Relaxed structures from a DFT study of the etch step (*Cl)2(*O)TiCl2 → the surface without it + TiCl4(g) (TiCl4 leaving; once the site has reacted with 4 HCl) on bare anatase TiO2(001)

They can include metastable forms and reference structures, such as a clean host or a free molecule. Learned potentials proposed many of the starting structures, and made any amorphous part.

A slab (Cl4H4O72Ti36), relaxed in r2SCAN+rVV10 with the first 54 atoms held:
116
Lattice="11.3252 0 0 0 11.3252 0 0 0 25" pbc="T T F"
O 3.769 2.027 6
O 7.544 2.027 6
O 11.319 2.027 6
O 3.769 5.802 6
O 7.544 5.802 6
O 11.319 5.802 6
O 3.769 9.577 6
O 7.544 9.577 6
O 11.319 9.577 6
Ti 3.769 3.681 6.552
Ti 7.544 3.681 6.552
Ti 11.319 3.681 6.552
Ti 3.769 7.456 6.552
Ti 7.544 7.456 6.552
Ti 11.319 7.456 6.552
Ti 3.769 11.231 6.552
Ti 7.544 11.231 6.552
Ti 11.319 11.231 6.552
O 1.882 0.134 6.915
O 5.657 0.134 6.915
O 9.432 0.134 6.915
O 1.882 3.909 6.915
O 5.657 3.909 6.915
O 9.432 3.909 6.915
O 1.882 7.684 6.915
O 5.657 7.684 6.915
O 9.432 7.684 6.915
O 3.769 3.637 8.476
O 7.544 3.637 8.476
O 11.319 3.637 8.476
O 3.769 7.412 8.476
O 7.544 7.412 8.476
O 11.319 7.412 8.476
O 3.769 11.187 8.476
O 7.544 11.187 8.476
O 11.319 11.187 8.476
Ti 1.881 3.761 8.87
Ti 5.657 3.761 8.87
Ti 9.432 3.761 8.87
Ti 1.881 7.536 8.87
Ti 5.657 7.536 8.87
Ti 9.432 7.536 8.87
Ti 1.881 11.311 8.87
Ti 5.657 11.311 8.87
Ti 9.432 11.311 8.87
O 1.881 1.839 9.29
O 5.657 1.839 9.29
O 9.432 1.839 9.29
O 1.881 5.614 9.29
O 5.657 5.614 9.29
O 9.432 5.614 9.29
O 1.881 9.389 9.29
O 5.657 9.389 9.29
O 9.432 9.389 9.29
O 1.885 3.734 10.859
O 5.643 3.734 10.855
O 9.447 3.739 10.858
O 1.878 7.512 10.862
O 5.609 7.502 10.851
O 9.46 7.506 10.851
O 1.906 11.275 10.854
O 5.718 11.281 10.885
O 9.348 11.276 10.856
Ti 9.52 1.834 11.258
Ti 1.768 1.862 11.272
Ti 5.698 1.87 11.287
Ti 1.854 5.628 11.266
Ti 5.619 5.637 11.265
Ti 9.482 5.608 11.253
Ti 1.859 9.426 11.265
Ti 5.668 9.401 11.29
Ti 9.406 9.397 11.253
O 11.314 1.803 11.454
O 7.541 5.629 11.637
O 3.8 1.772 11.724
O 3.751 5.538 11.675
O -0.001 5.619 11.677
O 7.536 9.249 11.681
O 3.757 9.326 11.695
O 11.308 9.373 11.669
O 7.564 1.965 11.75
O 1.853 5.703 13.234
O 5.646 5.706 13.227
O 9.451 5.676 13.211
O 9.418 9.503 13.206
O 9.447 1.8 13.267
O 1.886 1.917 13.255
O 5.684 2.013 13.318
O 5.662 9.375 13.266
O 1.836 9.571 13.269
Ti 7.545 5.676 13.506
Ti 3.819 1.745 13.593
Ti 3.744 5.517 13.6
Ti 7.58 9.247 13.649
Ti 3.759 9.284 13.6
Ti 11.316 9.296 13.631
Ti 7.539 2.103 13.673
Ti 11.318 5.881 13.689
O 7.271 11.305 13.84
H 1.197 1.785 13.929
H 10.174 2.012 13.873
H 6.306 11.295 13.931
O 3.871 0.058 14.119
O 3.754 3.857 14.132
O 7.568 3.872 14.071
O 7.556 7.48 14.064
O 3.707 7.616 14.125
O 11.305 7.626 14.2
O 11.032 10.468 15.066
O 11.285 4.913 15.161
H 11.196 4.016 15.517
Cl 0.092 1.909 15.8
Cl 8.226 1.648 16.107
Cl 8.317 9.638 16.102
Ti 10.003 0.005 16.174
Cl 10.634 10.934 18.218

A slab (H4O72Ti35), relaxed in r2SCAN+rVV10 with the first 54 atoms held:
111
Lattice="11.3252 0 0 0 11.3252 0 0 0 25" pbc="T T F"
O 3.769 2.027 6
O 7.544 2.027 6
O 11.319 2.027 6
O 3.769 5.802 6
O 7.544 5.802 6
O 11.319 5.802 6
O 3.769 9.577 6
O 7.544 9.577 6
O 11.319 9.577 6
Ti 3.769 3.681 6.552
Ti 7.544 3.681 6.552
Ti 11.319 3.681 6.552
Ti 3.769 7.456 6.552
Ti 7.544 7.456 6.552
Ti 11.319 7.456 6.552
Ti 3.769 11.231 6.552
Ti 7.544 11.231 6.552
Ti 11.319 11.231 6.552
O 1.882 0.134 6.915
O 5.657 0.134 6.915
O 9.432 0.134 6.915
O 1.882 3.909 6.915
O 5.657 3.909 6.915
O 9.432 3.909 6.915
O 1.882 7.684 6.915
O 5.657 7.684 6.915
O 9.432 7.684 6.915
O 3.769 3.637 8.476
O 7.544 3.637 8.476
O 11.319 3.637 8.476
O 3.769 7.412 8.476
O 7.544 7.412 8.476
O 11.319 7.412 8.476
O 3.769 11.187 8.476
O 7.544 11.187 8.476
O 11.319 11.187 8.476
Ti 1.881 3.761 8.87
Ti 5.657 3.761 8.87
Ti 9.432 3.761 8.87
Ti 1.881 7.536 8.87
Ti 5.657 7.536 8.87
Ti 9.432 7.536 8.87
Ti 1.881 11.311 8.87
Ti 5.657 11.311 8.87
Ti 9.432 11.311 8.87
O 1.881 1.839 9.29
O 5.657 1.839 9.29
O 9.432 1.839 9.29
O 1.881 5.614 9.29
O 5.657 5.614 9.29
O 9.432 5.614 9.29
O 1.881 9.389 9.29
O 5.657 9.389 9.29
O 9.432 9.389 9.29
O 9.456 7.51 10.846
O 1.864 3.741 10.881
O 5.604 3.741 10.856
O 9.505 3.747 10.883
O 1.9 7.513 10.85
O 5.633 7.497 10.853
O 1.949 11.266 10.853
O 5.698 11.279 10.876
O 9.335 11.265 10.861
Ti 1.906 9.419 11.248
Ti 9.433 9.405 11.236
Ti 9.544 1.824 11.341
Ti 1.776 1.862 11.273
Ti 5.637 1.876 11.283
Ti 1.857 5.634 11.275
Ti 5.633 5.636 11.267
Ti 9.502 5.601 11.262
Ti 5.651 9.414 11.259
O 0.013 1.742 11.414
O 7.522 1.996 11.645
O 11.32 9.393 11.642
O 3.765 1.792 11.721
O 3.761 5.544 11.682
O 7.553 5.577 11.656
O 0.013 5.694 11.709
O 7.54 9.232 11.653
O 3.788 9.305 11.672
O 9.388 1.718 13.23
O 5.661 5.716 13.244
O 1.876 5.791 13.245
O 9.457 5.767 13.229
O 1.887 9.503 13.221
O 5.679 9.485 13.244
O 9.416 9.535 13.226
O 1.839 1.778 13.301
O 5.67 1.891 13.275
Ti 7.631 2.039 13.502
Ti 7.568 5.618 13.519
Ti 7.562 9.23 13.538
Ti 3.801 1.71 13.6
Ti 3.756 5.515 13.591
Ti 3.779 9.296 13.6
Ti 0.008 9.446 13.553
H 1.231 1.124 13.708
Ti 0.006 6.041 13.704
O 7.603 3.838 14.045
O 3.733 3.834 14.091
O 7.56 7.544 14.093
O 3.828 0.028 14.163
O 7.387 0.007 14.172
H 10.534 0.329 14.207
O 3.782 7.642 14.152
H 6.422 0.014 14.28
O 11.301 7.751 14.275
O 0 11.107 14.369
H 0.261 3.994 15.077
O 0.031 4.929 15.118

A slab (H4O72Ti35), relaxed in r2SCAN+rVV10 with the first 54 atoms held:
111
Lattice="11.3252 0 0 0 11.3252 0 0 0 25" pbc="T T F"
O 3.769 2.027 6
O 7.544 2.027 6
O 11.319 2.027 6
O 3.769 5.802 6
O 7.544 5.802 6
O 11.319 5.802 6
O 3.769 9.577 6
O 7.544 9.577 6
O 11.319 9.577 6
Ti 3.769 3.681 6.552
Ti 7.544 3.681 6.552
Ti 11.319 3.681 6.552
Ti 3.769 7.456 6.552
Ti 7.544 7.456 6.552
Ti 11.319 7.456 6.552
Ti 3.769 11.231 6.552
Ti 7.544 11.231 6.552
Ti 11.319 11.231 6.552
O 1.882 0.134 6.915
O 5.657 0.134 6.915
O 9.432 0.134 6.915
O 1.882 3.909 6.915
O 5.657 3.909 6.915
O 9.432 3.909 6.915
O 1.882 7.684 6.915
O 5.657 7.684 6.915
O 9.432 7.684 6.915
O 3.769 3.637 8.476
O 7.544 3.637 8.476
O 11.319 3.637 8.476
O 3.769 7.412 8.476
O 7.544 7.412 8.476
O 11.319 7.412 8.476
O 3.769 11.187 8.476
O 7.544 11.187 8.476
O 11.319 11.187 8.476
Ti 1.881 3.761 8.87
Ti 5.657 3.761 8.87
Ti 9.432 3.761 8.87
Ti 1.881 7.536 8.87
Ti 5.657 7.536 8.87
Ti 9.432 7.536 8.87
Ti 1.881 11.311 8.87
Ti 5.657 11.311 8.87
Ti 9.432 11.311 8.87
O 1.881 1.839 9.29
O 5.657 1.839 9.29
O 9.432 1.839 9.29
O 1.881 5.614 9.29
O 5.657 5.614 9.29
O 9.432 5.614 9.29
O 1.881 9.389 9.29
O 5.657 9.389 9.29
O 9.432 9.389 9.29
O 9.456 7.51 10.847
O 1.865 3.742 10.881
O 5.603 3.741 10.856
O 9.504 3.747 10.883
O 1.9 7.513 10.85
O 5.632 7.497 10.854
O 1.949 11.265 10.853
O 5.697 11.28 10.876
O 9.336 11.265 10.862
Ti 1.908 9.419 11.249
Ti 9.434 9.405 11.236
Ti 9.544 1.826 11.341
Ti 1.777 1.862 11.274
Ti 5.636 1.876 11.283
Ti 1.858 5.634 11.275
Ti 5.633 5.636 11.267
Ti 9.501 5.602 11.263
Ti 5.652 9.415 11.259
O 0.013 1.745 11.414
O 7.522 1.994 11.645
O 11.321 9.392 11.643
O 3.764 1.794 11.721
O 3.761 5.545 11.683
O 7.551 5.578 11.656
O 0.013 5.694 11.71
O 7.54 9.232 11.653
O 3.788 9.306 11.673
O 9.389 1.721 13.232
O 5.661 5.716 13.245
O 1.877 5.792 13.246
O 9.456 5.764 13.227
O 1.888 9.504 13.222
O 5.68 9.486 13.244
O 9.417 9.533 13.226
O 1.84 1.774 13.299
O 5.67 1.89 13.274
Ti 7.63 2.037 13.501
Ti 7.566 5.617 13.519
Ti 7.562 9.229 13.538
Ti 3.8 1.713 13.601
Ti 3.755 5.515 13.592
Ti 3.779 9.297 13.601
Ti 0.009 9.444 13.553
H 1.232 1.121 13.708
Ti 0.007 6.037 13.706
O 7.604 3.838 14.046
O 3.735 3.833 14.089
O 7.56 7.543 14.093
O 3.83 0.03 14.165
O 7.388 0.007 14.172
H 10.531 0.326 14.202
O 3.784 7.643 14.15
H 6.424 0.014 14.281
O 11.305 7.748 14.274
O 11.321 11.105 14.369
H 0.053 3.967 15.079
O 0.006 4.928 15.122

A slab (H4O72Ti35), relaxed in r2SCAN+rVV10 with the first 54 atoms held:
111
Lattice="11.3252 0 0 0 11.3252 0 0 0 25" pbc="T T F"
O 3.769 2.027 6
O 7.544 2.027 6
O 11.319 2.027 6
O 3.769 5.802 6
O 7.544 5.802 6
O 11.319 5.802 6
O 3.769 9.577 6
O 7.544 9.577 6
O 11.319 9.577 6
Ti 3.769 3.681 6.552
Ti 7.544 3.681 6.552
Ti 11.319 3.681 6.552
Ti 3.769 7.456 6.552
Ti 7.544 7.456 6.552
Ti 11.319 7.456 6.552
Ti 3.769 11.231 6.552
Ti 7.544 11.231 6.552
Ti 11.319 11.231 6.552
O 1.882 0.134 6.915
O 5.657 0.134 6.915
O 9.432 0.134 6.915
O 1.882 3.909 6.915
O 5.657 3.909 6.915
O 9.432 3.909 6.915
O 1.882 7.684 6.915
O 5.657 7.684 6.915
O 9.432 7.684 6.915
O 3.769 3.637 8.476
O 7.544 3.637 8.476
O 11.319 3.637 8.476
O 3.769 7.412 8.476
O 7.544 7.412 8.476
O 11.319 7.412 8.476
O 3.769 11.187 8.476
O 7.544 11.187 8.476
O 11.319 11.187 8.476
Ti 1.881 3.761 8.87
Ti 5.657 3.761 8.87
Ti 9.432 3.761 8.87
Ti 1.881 7.536 8.87
Ti 5.657 7.536 8.87
Ti 9.432 7.536 8.87
Ti 1.881 11.311 8.87
Ti 5.657 11.311 8.87
Ti 9.432 11.311 8.87
O 1.881 1.839 9.29
O 5.657 1.839 9.29
O 9.432 1.839 9.29
O 1.881 5.614 9.29
O 5.657 5.614 9.29
O 9.432 5.614 9.29
O 1.881 9.389 9.29
O 5.657 9.389 9.29
O 9.432 9.389 9.29
O 9.444 7.502 10.847
O 1.917 3.744 10.859
O 5.594 3.736 10.857
O 9.462 3.746 10.868
O 1.91 7.509 10.85
O 5.636 7.504 10.854
O 1.885 11.265 10.87
O 5.714 11.275 10.874
O 9.383 11.266 10.88
Ti 1.906 5.63 11.247
Ti 9.464 5.61 11.235
Ti 9.541 1.841 11.343
Ti 1.775 1.859 11.274
Ti 5.632 1.871 11.281
Ti 5.636 5.641 11.254
Ti 1.856 9.416 11.277
Ti 5.648 9.419 11.274
Ti 9.474 9.413 11.262
O 0.013 1.819 11.418
O 0.017 5.64 11.644
O 7.545 5.575 11.644
O 3.763 1.702 11.716
O 7.515 1.952 11.654
O 3.778 5.567 11.677
O 7.551 9.24 11.668
O 3.776 9.329 11.687
O 11.315 9.312 11.7
O 9.401 1.857 13.236
O 1.888 5.74 13.228
O 5.673 5.733 13.23
O 9.453 5.695 13.207
O 1.863 9.449 13.242
O 5.653 1.964 13.278
O 1.87 2.087 13.283
O 5.681 9.49 13.26
O 9.435 9.484 13.256
Ti 7.636 2.044 13.511
Ti 7.553 5.613 13.52
Ti 7.576 9.214 13.538
Ti 3.807 1.756 13.588
Ti 3.779 5.564 13.608
Ti 0.017 5.766 13.563
Ti 3.758 9.307 13.6
H 1.3 2.757 13.708
Ti 11.323 9.167 13.716
O 3.791 0.065 14.123
O 7.391 0.056 14.145
O 7.594 3.855 14.086
O 7.572 7.521 14.089
H 6.424 0.039 14.233
O 3.781 3.91 14.151
O 3.783 7.639 14.153
O 11.302 7.468 14.285
H 10.537 3.622 14.4
O 0.027 4.144 14.45
O 11.314 10.286 15.126
H 11.255 11.247 15.068

A slab (H4O72Ti35), relaxed in r2SCAN+rVV10 with the first 54 atoms held:
111
Lattice="11.3252 0 0 0 11.3252 0 0 0 25" pbc="T T F"
O 3.769 2.027 6
O 7.544 2.027 6
O 11.319 2.027 6
O 3.769 5.802 6
O 7.544 5.802 6
O 11.319 5.802 6
O 3.769 9.577 6
O 7.544 9.577 6
O 11.319 9.577 6
Ti 3.769 3.681 6.552
Ti 7.544 3.681 6.552
Ti 11.319 3.681 6.552
Ti 3.769 7.456 6.552
Ti 7.544 7.456 6.552
Ti 11.319 7.456 6.552
Ti 3.769 11.231 6.552
Ti 7.544 11.231 6.552
Ti 11.319 11.231 6.552
O 1.882 0.134 6.915
O 5.657 0.134 6.915
O 9.432 0.134 6.915
O 1.882 3.909 6.915
O 5.657 3.909 6.915
O 9.432 3.909 6.915
O 1.882 7.684 6.915
O 5.657 7.684 6.915
O 9.432 7.684 6.915
O 3.769 3.637 8.476
O 7.544 3.637 8.476
O 11.319 3.637 8.476
O 3.769 7.412 8.476
O 7.544 7.412 8.476
O 11.319 7.412 8.476
O 3.769 11.187 8.476
O 7.544 11.187 8.476
O 11.319 11.187 8.476
Ti 1.882 3.761 8.87
Ti 5.657 3.761 8.87
Ti 9.432 3.761 8.87
Ti 1.882 7.536 8.87
Ti 5.657 7.536 8.87
Ti 9.432 7.536 8.87
Ti 1.882 11.311 8.87
Ti 5.657 11.311 8.87
Ti 9.432 11.311 8.87
O 1.882 1.839 9.29
O 5.657 1.839 9.29
O 9.432 1.839 9.29
O 1.882 5.614 9.29
O 5.657 5.614 9.29
O 9.432 5.614 9.29
O 1.882 9.389 9.29
O 5.657 9.389 9.29
O 9.432 9.389 9.29
O 1.897 7.513 10.849
O 9.451 7.51 10.846
O 1.864 3.741 10.881
O 5.6 3.741 10.856
O 9.5 3.746 10.883
O 5.63 7.497 10.854
O 1.944 11.265 10.854
O 5.694 11.28 10.876
O 9.333 11.264 10.861
Ti 1.901 9.419 11.249
Ti 9.43 9.404 11.237
Ti 9.541 1.824 11.342
Ti 1.773 1.862 11.274
Ti 5.634 1.876 11.283
Ti 1.856 5.634 11.274
Ti 5.63 5.636 11.267
Ti 9.498 5.601 11.261
Ti 5.648 9.414 11.26
O 0.011 1.744 11.416
O 7.518 1.994 11.645
O 11.317 9.389 11.644
O 3.761 1.791 11.722
O 3.76 5.546 11.682
O 7.551 5.576 11.657
O 0.01 5.693 11.705
O 7.537 9.232 11.654
O 3.785 9.304 11.673
O 9.384 1.713 13.229
O 5.66 5.715 13.244
O 1.874 5.794 13.241
O 9.455 5.767 13.232
O 1.884 9.499 13.222
O 5.676 9.485 13.245
O 9.413 9.535 13.227
O 1.835 1.784 13.305
O 5.666 1.894 13.275
Ti 7.628 2.036 13.503
Ti 7.566 5.615 13.52
Ti 7.558 9.229 13.539
Ti 3.798 1.711 13.6
Ti 3.754 5.521 13.591
Ti 3.775 9.295 13.6
Ti 0.005 9.44 13.558
H 1.227 1.13 13.71
Ti 0.004 6.035 13.701
O 7.601 3.837 14.045
O 3.726 3.84 14.094
O 7.556 7.544 14.094
O 3.825 0.029 14.161
O 7.382 0.01 14.173
H 10.53 0.32 14.223
O 3.779 7.64 14.151
H 6.417 0.015 14.282
O 11.296 7.747 14.277
O 11.321 11.098 14.379
H 0.425 4.02 15.061
O 0.056 4.909 15.103

A slab (H4O72Ti35), relaxed in r2SCAN+rVV10 with the first 54 atoms held:
111
Lattice="11.3252 0 0 0 11.3252 0 0 0 25" pbc="T T F"
O 3.769 2.027 6
O 7.544 2.027 6
O 11.319 2.027 6
O 3.769 5.802 6
O 7.544 5.802 6
O 11.319 5.802 6
O 3.769 9.577 6
O 7.544 9.577 6
O 11.319 9.577 6
Ti 3.769 3.681 6.552
Ti 7.544 3.681 6.552
Ti 11.319 3.681 6.552
Ti 3.769 7.456 6.552
Ti 7.544 7.456 6.552
Ti 11.319 7.456 6.552
Ti 3.769 11.231 6.552
Ti 7.544 11.231 6.552
Ti 11.319 11.231 6.552
O 1.882 0.134 6.915
O 5.657 0.134 6.915
O 9.432 0.134 6.915
O 1.882 3.909 6.915
O 5.657 3.909 6.915
O 9.432 3.909 6.915
O 1.882 7.684 6.915
O 5.657 7.684 6.915
O 9.432 7.684 6.915
O 3.769 3.637 8.476
O 7.544 3.637 8.476
O 11.319 3.637 8.476
O 3.769 7.412 8.476
O 7.544 7.412 8.476
O 11.319 7.412 8.476
O 3.769 11.187 8.476
O 7.544 11.187 8.476
O 11.319 11.187 8.476
Ti 1.881 3.761 8.87
Ti 5.657 3.761 8.87
Ti 9.432 3.761 8.87
Ti 1.881 7.536 8.87
Ti 5.657 7.536 8.87
Ti 9.432 7.536 8.87
Ti 1.881 11.311 8.87
Ti 5.657 11.311 8.87
Ti 9.432 11.311 8.87
O 1.881 1.839 9.29
O 5.657 1.839 9.29
O 9.432 1.839 9.29
O 1.881 5.614 9.29
O 5.657 5.614 9.29
O 9.432 5.614 9.29
O 1.881 9.389 9.29
O 5.657 9.389 9.29
O 9.432 9.389 9.29
O 1.977 11.278 10.846
O 9.291 11.277 10.845
O 1.844 3.733 10.882
O 5.625 3.733 10.855
O 9.504 3.74 10.88
O 1.882 7.514 10.854
O 5.627 7.491 10.856
O 9.462 7.513 10.851
O 5.704 11.291 10.877
Ti 9.445 9.403 11.248
Ti 9.557 1.826 11.262
Ti 1.784 1.853 11.27
Ti 5.632 1.876 11.277
Ti 1.838 5.637 11.287
Ti 5.626 5.639 11.274
Ti 9.515 5.616 11.274
Ti 1.879 9.417 11.262
Ti 5.641 9.413 11.26
O 11.321 1.724 11.425
O 7.525 9.23 11.642
O 11.311 9.496 11.616
O 3.773 1.815 11.724
O 7.55 2.007 11.693
O 3.756 5.528 11.679
O 7.555 5.59 11.659
O 0.005 5.717 11.707
O 3.788 9.296 11.656
O 5.659 5.66 13.244
O 9.454 5.742 13.24
O 1.873 5.775 13.248
O 1.905 9.475 13.201
O 5.666 9.477 13.24
O 9.383 9.502 13.209
O 9.43 1.597 13.282
O 1.824 1.731 13.286
O 5.676 1.886 13.295
Ti 7.548 2.02 13.521
Ti 7.573 5.619 13.514
Ti 7.553 9.212 13.523
Ti 3.761 1.71 13.614
Ti 3.742 5.49 13.588
Ti 3.765 9.256 13.583
Ti 11.319 9.598 13.589
H 10.08 0.965 13.703
H 1.192 1.075 13.683
Ti 0.005 6.114 13.754
O 7.619 3.783 14.039
O 3.716 3.8 14.098
O 7.536 7.506 14.073
O 3.789 7.596 14.121
O 3.83 0.041 14.165
O 11.303 11.167 14.237
O 7.359 11.302 14.185
O 11.296 7.781 14.296
H 6.396 11.286 14.308
H 0.164 4.115 15.201
O 0.024 5.068 15.228
